Simulation summary

- Sc4Hf3O12 [P-1]: r²SCAN shifted to the HSE06 gap threshold energy for direct absorption of 1 per micrometer 6.17 eV, computed onset–gap separation (E_onset − E_gap) 0.16 eV, threshold energy for direct absorption of 10 per micrometer 6.46 eV, α_dir(589 nm) 0.00 per μm, maximum theoretical PV efficiency for a 0.5-micrometer-thick absorber (direct absorption only) 0.0 %
- Bi₂HgF₁₂ [P-1, no. 2]: r²SCAN+rVV10 shifted to the HSE06 gap threshold energy for direct absorption of 1 per micrometer 3.99 eV, computed onset–gap separation (E_onset − E_gap) 0.46 eV, threshold energy for direct absorption of 10 per micrometer 4.52 eV, α_dir(589 nm) 0.00 per μm, maximum theoretical PV efficiency for a 0.5-micrometer-thick absorber (direct absorption only) 0.2 %
- Ba(IO₃)₂·H₂O [C2/c, no. 15]: r²SCAN shifted to the HSE06 gap threshold energy for direct absorption of 1 per micrometer 5.27 eV, computed onset–gap separation (E_onset − E_gap) 0.05 eV, threshold energy for direct absorption of 10 per micrometer 5.35 eV, α_dir(589 nm) 0.00 per μm, maximum theoretical PV efficiency for a 0.5-micrometer-thick absorber (direct absorption only) 0.0 %
- Mg₂CdCl₆ [C2/m, no. 12]: r²SCAN+rVV10 shifted to the HSE06 gap threshold energy for direct absorption of 1 per micrometer 5.87 eV, computed onset–gap separation (E_onset − E_gap) 0.22 eV, threshold energy for direct absorption of 10 per micrometer 6.42 eV, α_dir(589 nm) 0.00 per μm, maximum theoretical PV efficiency for a 0.5-micrometer-thick absorber (direct absorption only) 0.0 %
- EuP₅O₁₄ [P2₁/c, no. 14]: r²SCAN shifted to the HSE06 gap threshold energy for direct absorption of 1 per micrometer 3.47 eV, computed onset–gap separation (E_onset − E_gap) 0.03 eV, threshold energy for direct absorption of 10 per micrometer 9.83 eV, α_dir(589 nm) 0.00 per μm, maximum theoretical PV efficiency for a 0.5-micrometer-thick absorber (direct absorption only) 1.3 %
- KYbP₂O₇·2H₂O [P2₁/c, no. 14]: r²SCAN shifted to the HSE06 gap threshold energy for direct absorption of 1 per micrometer 4.80 eV, computed onset–gap separation (E_onset − E_gap) 0.03 eV, threshold energy for direct absorption of 10 per micrometer 11.19 eV, α_dir(589 nm) 0.00 per μm, maximum theoretical PV efficiency for a 0.5-micrometer-thick absorber (direct absorption only) 0.0 %
- C₅H₁₁NO₅ [Cc, no. 9]: r²SCAN+rVV10 shifted to the HSE06 gap threshold energy for direct absorption of 1 per micrometer 7.01 eV, computed onset–gap separation (E_onset − E_gap) 0.08 eV, threshold energy for direct absorption of 10 per micrometer 7.36 eV, α_dir(589 nm) 0.00 per μm, maximum theoretical PV efficiency for a 0.5-micrometer-thick absorber (direct absorption only) 0.0 %
- CsLiCl₂ [P4/nmm, no. 129]: r²SCAN+rVV10 shifted to the HSE06 gap threshold energy for direct absorption of 1 per micrometer 6.89 eV, computed onset–gap separation (E_onset − E_gap) 0.25 eV, threshold energy for direct absorption of 10 per micrometer 7.34 eV, α_dir(589 nm) 0.00 per μm, maximum theoretical PV efficiency for a 0.5-micrometer-thick absorber (direct absorption only) 0.0 %